Calculated properties

Calculations on V4Cu3Ni (Fmm2, No. 42) with DFT-r2SCAN yield a density of states within about 0.4 eV of the Fermi level of 0.904 states/eV per atom.
With DFT-PBEsol, we obtain for Mn3Ir2Pt10Ga (P4mm, No. 99) (middle pair) a density of states within about 0.4 eV of the Fermi level of 0.796 states/eV per atom, a spin polarisation near the Fermi level of 36.46 %, a net spin moment of the cell of 11.29 μB, a largest spin moment on one atom of 3.716 μB and an interaction energy of the pair (negative for attraction) of 0.106 eV.
With r²SCAN+rVV10, we obtain for neutral antisite molybdenum on the cobalt sublattice (Mo_Co) (next to 10 Co and 2 Mo) in MoCo8 (I4/mmm, No. 139) (27-atom cell) a density of states within about 0.4 eV of the Fermi level of 0.954 states/eV per atom, a spin polarisation near the Fermi level of -33.70 %, a net spin moment of the cell of 38.95 μB and a largest spin moment on one atom of 1.867 μB.
With optB88-vdW, we obtain for a rhenium substitutional on tantalum (Re_Ta) (site 3 of 3) in TaSe2 (P-6m2, No. 187) (1 in 12) a density of states within about 0.4 eV of the Fermi level of 0.620 states/eV per atom.
Calculations on WMoSi4C6 (P3m1) with HISS yield a density of states within about 0.4 eV of the Fermi level of 0.208 states/eV per atom.
Calculations on TiNi9Zn2 (P4/mmm, No. 123) with r²SCAN+rVV10 yield a density of states within about 0.4 eV of the Fermi level of 0.715 states/eV per atom, a spin polarisation near the Fermi level of -54.40 % and a largest spin moment on one atom of 0.516 μB.
With BEEF-vdW, we obtain for a neutral missing iron atom (V_Fe) (site 1 of 4) in Fe13Co3 (P4/mmm, No. 123) (32-atom cell) a density of states within about 0.4 eV of the Fermi level of 0.719 states/eV per atom, a spin polarisation near the Fermi level of -19.15 % and a largest spin moment on one atom of 2.691 μB.
Calculations on CaLa3Se4 (Cmmm, No. 65) with HISS yield a density of states within about 0.4 eV of the Fermi level of 0.395 states/eV per atom.
With r²SCAN+SOC, we obtain for a gallium substitutional on aluminum (Ga_Al) (site 1 of 3) in Ca2MgAu3Al4 (C222, No. 21) (1 in 12) a density of states within about 0.4 eV of the Fermi level of 0.457 states/eV per atom.
With r²SCAN+D3(BJ)-ATM+SOC, we obtain for a bismuth substitutional on palladium (Bi_Pd) in Pd3In7 (Im-3m, No. 229) (1 in 12) a density of states within about 0.4 eV of the Fermi level of 0.276 states/eV per atom.
Calculations on a neutral V vacancy (site 2 of 2) in V2FeGa (Ama2) (32-atom cell) with DFT-HSE06 yield a density of states within about 0.4 eV of the Fermi level of 0.517 states/eV per atom.
Calculations on a nickel substitutional on gold (Ni_Au) in AuGa (Pnma, No. 62) (1 in 16) with DFT-PBEsol yield a density of states within about 0.4 eV of the Fermi level of 0.260 states/eV per atom.
Calculations on SrHfSb2 (R-3m, No. 166) with revTPSS yield a density of states within about 0.4 eV of the Fermi level of 0.253 states/eV per atom.
With DFT-HSE06, we obtain for an oxygen substitutional on sulfur (O_S) (next to 2 Cu and 2 Ge) in Cu2GeS3 (Imm2, No. 44) (1 in 15) a density of states within about 0.4 eV of the Fermi level of 0.025 states/eV per atom.
With DFT-r2SCAN, we obtain for a neutral missing tellurium atom (V_Te) in ordered ScTe0.5Se0.5 (R-3m, No. 166) (28-atom cell) a density of states within about 0.4 eV of the Fermi level of 0.630 states/eV per atom.
With r²SCAN+SOC, we obtain for a neutral silicon interstitial (Si_i) in Ca2Pd4Ge3Si (P-4m2, No. 115) (30-atom cell) a density of states within about 0.4 eV of the Fermi level of 0.421 states/eV per atom.
With DFT (LDA), we obtain for a neutral Mo vacancy (site 1 of 3) in Mo5RuIrAl (Pmm2) (32-atom cell) a density of states within about 0.4 eV of the Fermi level of 0.775 states/eV per atom.
With rVV10, we obtain for an arsenic substitutional on tellurium (As_Te) (site 1 of 2) in ordered HfSe1.5Te0.5 (P3m1, No. 156) (1 in 8) a density of states within about 0.4 eV of the Fermi level of 0.194 states/eV per atom.
With optB88-vdW, we obtain for an iron substitutional on palladium (Fe_Pd) (site 2 of 2) in Pd2Al (Pnma, No. 62) (1 in 16) a density of states within about 0.4 eV of the Fermi level of 0.434 states/eV per atom, a spin polarisation near the Fermi level of -21.05 %, a net spin moment of the cell of 3.073 μB and a largest spin moment on one atom of 2.670 μB.
With DFT (LDA), we obtain for Ru substituting for Ir in MgIrCuAl (F-43m) (1 in 8) (remark: doubtful) a density of states within about 0.4 eV of the Fermi level of 0.366 states/eV per atom.
Calculations on a magnesium substitutional on zinc (Mg_Zn) in Sc4AgZn2In (R-3m, No. 166) (1 in 8) with TM yield a density of states within about 0.4 eV of the Fermi level of 0.845 states/eV per atom.
Calculations on a zinc substitutional on platinum (Zn_Pt) (next to 4 Mg and 8 Pt) in MgPt6Ga (P4/mmm, No. 123) (1 in 24) with DFT (LDA) yield a density of states within about 0.4 eV of the Fermi level of 0.641 states/eV per atom.
With DFT-r2SCAN, we obtain for a neutral Sr vacancy (next to 6 Te) in Sr4SbTe3 (Pm-3m) (32-atom cell) a density of states within about 0.4 eV of the Fermi level of 0.878 states/eV per atom.
With DFT (LDA), we obtain for Au3Ag (P63/mmc) (remark: doubtful) a density of states within about 0.4 eV of the Fermi level of 0.227 states/eV per atom.
With DFT (LDA), we obtain for a germanium substitutional on indium (Ge_In) (11-fold site) in Au7In6Sn2 (R3, No. 146) (1 in 12) a density of states within about 0.4 eV of the Fermi level of 0.385 states/eV per atom.
With DFT-HSE06, we obtain for a silicon substitutional on antimony (Si_Sb) in Sr4Bi2Sb (I-42d, No. 122) (1 in 4) a density of states within about 0.4 eV of the Fermi level of 0.577 states/eV per atom.
Calculations on TaW3S5Se3 (P3m1, No. 156) with r²SCAN+D3(BJ) yield a density of states within about 0.4 eV of the Fermi level of 0.182 states/eV per atom.
Calculations on a manganese substitutional on silver (Mn_Ag) in Ag3AsO4 (P-43n, No. 218) (1 in 12) with DFT-r2SCAN yield a density of states within about 0.4 eV of the Fermi level of 0.051 states/eV per atom, a spin polarisation near the Fermi level of -0.82 %, a net spin moment of the cell of 4.996 μB and a largest spin moment on one atom of 4.260 μB.
Calculations on Ta3VB4 (Cm, No. 8) with TASK yield a density of states within about 0.4 eV of the Fermi level of 0.234 states/eV per atom.
With DFT-PBEsol, we obtain for PtPd6Cd (P4/mmm, No. 123) a density of states within about 0.4 eV of the Fermi level of 1.282 states/eV per atom.
Calculations on La substituting for Y in Ca4Y3ScTe8 (R-3m) (1 in 6) with DFT-HSE06 yield a density of states within about 0.4 eV of the Fermi level of 0.403 states/eV per atom.
With DFT-r2SCAN, we obtain for GaAl3N2SbAs (Cm, No. 8) a density of states within about 0.4 eV of the Fermi level of 0.241 states/eV per atom.